Task: estimate the DFT-LDA result for Nb2S3Se (space group P3m1, #156) (-2% (0001) biaxial strain).
Answer: density of states within about 0.2 eV of the Fermi energy 0.862 states/eV per atom

Q: What does GGA-PBEsol give for ThPt2Ge2 (space group P4/nmm) (+2% biaxial strain in the (001) plane, other dimensions held)?
A: The density of states within about 0.2 eV of the Fermi energy is 0.424 states/eV per atom, the E_strained − E_unstrained is 14.93 meV per atom and the average in-plane normal stress (+ tensile, − compressive) is 6.134 GPa.

Task: estimate the GGA-PBEsol result for Pb2SiGe3 (space group Cm, #8) (+1.2% [001] uniaxial strain).
Answer: density of states within about 0.2 eV of the Fermi energy 0.109 states/eV per atom, E_strained − E_unstrained 0.598 meV per atom and uniaxial stress σ (positive in tension) 0.597 GPa

Q: What does GGA-PBE give for In3GaTe4 (space group Cmmm)?
A: The density of states within about 0.2 eV of the Fermi energy is 0.429 states/eV per atom.

Task: estimate the LDA+U result for CuO (space group P63mc, #186).
Answer: density of states within about 0.2 eV of the Fermi energy 1.022 states/eV per atom and ⟨vF⟩ 2.536 10⁵ m/s

Q: What does revTPSS give for Ru2GeSi (space group P4/mmm, #123) (-2% (110) biaxial strain)?
A: The density of states within about 0.2 eV of the Fermi energy is 0.151 states/eV per atom.

Q: What does DFT-LDA give for corundum V2O3 (space group R-3c) (+1.5% biaxial strain in the (0001) plane) (remark: doubtful)?
A: The density of states within about 0.2 eV of the Fermi energy is 0.460 states/eV per atom and the spin polarisation near the Fermi level is 27.04 %.

Task: estimate the revPBE result for Sn3Ge4C (space group P3m1, #156) (-0.75% (10-10) biaxial strain) (remark: doubtful).
Answer: density of states within about 0.2 eV of the Fermi energy 0.116 states/eV per atom

Q: What does PBE+SOC give for PdSn (space group Pnma, #62)?
A: The density of states within about 0.2 eV of the Fermi energy is 0.241 states/eV per atom.

Q: What does r2SCAN meta-GGA give for W2Mo3N5 (space group P-6m2, #187)?
A: The density of states within about 0.2 eV of the Fermi energy is 0.556 states/eV per atom.

Q: What does LDA (VWN) give for a sheet of Au2Te2Se (remark: doubtful)?
A: The density of states within about 0.2 eV of the Fermi energy is 0.533 states/eV per atom.

Q: What does r2SCAN meta-GGA give for AuZn (space group Pm-3m, #221) (constrained to the AuCd lattice)?
A: The density of states within about 0.2 eV of the Fermi energy is 0.253 states/eV per atom and the ⟨vF⟩ is 15.25 10⁵ m/s.

Task: estimate the DFT-LDA result for SnAl2 (space group Immm, #71) (constrained to the GaAl2 lattice).
Answer: density of states within about 0.2 eV of the Fermi energy 0.418 states/eV per atom and ⟨vF⟩ 14.19 10⁵ m/s

Task: estimate the GGA-PBEsol result for InGaPSb (space group R3m, #160).
Answer: density of states within about 0.2 eV of the Fermi energy 0.157 states/eV per atom and ⟨vF⟩ 3.681 10⁵ m/s

Task: estimate the GGA-PBEsol result for CoAg2Cu (space group P2/m, #10).
Answer: density of states within about 0.2 eV of the Fermi energy 0.915 states/eV per atom, ⟨vF⟩ 2.966 10⁵ m/s, spin polarisation near the Fermi level -68.22 % and maximum atom-resolved spin moment 1.682 Bohr magnetons

Task: estimate the GGA-PBE result for GeBiInTe4 (space group I-4m2, #119) (pressure: 2 GPa) (remark: doubtful).
Answer: density of states within about 0.2 eV of the Fermi energy 0.290 states/eV per atom